Computed values

methylated amorphous SiO2 (a model of SiOCH), with 2.8 Si-CH3 and 1.4 OH per nm², reaction [C2H3O2]* + Ru(C6H6)(chd) → [C2H3O2]Ru(C6H6)* + chd (Ru(C6H6)(chd) = (benzene)(1,3-cyclohexadiene)ruthenium) at a full inhibitor layer of acetic acid (bound by AcOH + OH* → C2H3O2* + H2O; 0.7 per nm²), 1.45 nm² cell
functional: rev-vdW-DF2//r²SCAN+rVV10
remark: not checked against measurements; from a constrained structure, not a true saddle; one patch of a glass that a learned potential made; the products lie above the transition state; the slab may have a lower form
TS energy relative to separated reactants: 2.52 eV

non-crystalline Si3N4 with 4.3 surface NH2 and 4.3 surface NH per square nanometer, reaction N-H* + MoCl5 → N-MoCl4* + HCl at a full inhibitor layer of octylphosphonic acid (bound by OctPO3H2 + NH2* → PC8H18O3* + NH3; 4.3 per nm²), 1.16 nm² cell
functional: HSE06-D3(BJ)//r²SCAN+rVV10
remark: not checked against measurements; from a constrained structure, not a true saddle; its edge-sharing tetrahedra may be unusually reactive; one patch of a glass that a learned potential made; other bonds change too; the slab has a lower form
TS energy relative to separated reactants: 3.95 eV
surface reaction barrier starting from the adsorbed state: 4.55 eV
inhibitor-induced shift in transition-state energy (inhibited minus uninhibited surface, each at its best site): 5.22 eV

amorphous Al2O3 with 7.2 OH per nm², reaction O-H* + MoO2Cl2 → O-MoO2Cl* + HCl at a full inhibitor layer of acetylacetone (enol) (bound by Hacac + OH* → C5H7O2* + H2O; 3.6 per nm²), 1.11 nm² cell
functional: r²SCAN+rVV10
remark: not checked against measurements; one patch of a glass that a learned potential made; the slab has a lower form
TS energy relative to separated reactants: 0.79 eV
surface reaction barrier starting from the adsorbed state: 1.20 eV
ΔE_rxn (separated reactants → adsorbed products): 0.49 eV
reaction energy from the separated reactants to the separated products: 0.87 eV

clean tungsten (110) surface, reaction [C5H7O2]* + Mo(MeCp)(CO)2(NO) → [C5H7O2]Mo(MeCp)(CO)(NO)* + CO (Mo(MeCp)(CO)2(NO) = dicarbonyl(methylcyclopentadienyl)(nitrosyl)molybdenum) at a full inhibitor layer of acetylacetone (enol) (bound by Hacac → C5H7O2* + ½ H2; 2.7 per nm²), 1.48 nm² cell
functional: rev-vdW-DF2//r²SCAN+rVV10
remark: not checked against measurements; a spectator ligand has slipped on or left its metal; an unconfirmed saddle
TS energy relative to separated reactants: 2.14 eV
surface reaction barrier starting from the adsorbed state: 2.63 eV

clean ruthenium (0001) surface, reaction Ru(tmm)(CO)3 → Ru(tmm)(CO)2* + CO* (Ru(tmm)(CO)3 = tricarbonyl(trimethylenemethane)ruthenium) at a full inhibitor layer of C6H6 (bound by C6H6 → C6H6*; 2.5 per nm²), less one molecule per cell,, 1.57 nm² cell
functional: r²SCAN+rVV10
remark: not checked against measurements
TS energy relative to separated reactants: -3.96 eV
surface reaction barrier starting from the adsorbed state: 0.05 eV
inhibitor-induced shift in transition-state energy (inhibited minus uninhibited surface, each at its best site): -0.02 eV
ΔE_rxn (separated reactants → adsorbed products): -4.35 eV

bare Mo(110), reaction Ru(tmm)(CO)3 → C7H5O3Ru* + H* (by C-H scission; Ru(tmm)(CO)3 = tricarbonyl(trimethylenemethane)ruthenium) at a full inhibitor layer of acetic acid (bound by AcOH → C2H3O* + O* + ½ H2; 3.9 per nm²), 1.54 nm² cell
functional: rev-vdW-DF2//r²SCAN+rVV10
remark: not checked against measurements; an unconfirmed saddle; the inhibitors move aside, over an unknown barrier
TS energy relative to separated reactants: 0.30 eV
surface reaction barrier starting from the adsorbed state: 0.69 eV
inhibitor-induced shift in transition-state energy (inhibited minus uninhibited surface, each at its best site): 4.91 eV

amorphous HfO2, reaction Hf-O + NH3 → Hf-NH2 + H-O of one molecule with one Hf-O bond, at one 2.04 Å bond picked as typical, with the attacked Hf bonded to 6 O, and the leaving O to 3 Hf at angles of 103° and 140° to the bond
functional: PBE0-D3(BJ) on r²SCAN+rVV10 geometries
remark: barely checked against measurements; a learned potential made the glass; other bonds change too; probably about 0.2 eV too low, to judge by coupled cluster on molecules; the search is unsure in glasses with a metal; the attacked bond doesn't fully break; counted from a lower form of the glass
ΔE‡ (relative to the separated gas molecule and glass): 2.77 eV

clean TiN(100), reaction MoO2Br2 → MoO2Br* + Br* at a full inhibitor layer of acetylacetone (enol) (bound by Hacac → C5H7O2* + ½ H2; 3.4 per nm²), less one molecule per cell,, 1.78 nm² cell
functional: optB88-vdW//r²SCAN+rVV10
remark: not checked against measurements; from a constrained structure, not a true saddle; the top may be a constrained point on the way into the layer
TS energy relative to separated reactants: -0.91 eV
inhibitor-induced shift in transition-state energy (inhibited minus uninhibited surface, each at its best site): 2.80 eV